crystal  space group  system  method  average nearest-neighbor distance [Å]  shortest Nb nearest-neighbour distance [Å]  maximum distance from Nb to its first-shell neighbors [Å]
monoclinic TiNb2TaC4  P2/m  +3.6% [100]/[010] shear strain  r²SCAN  2.191  2.207  2.260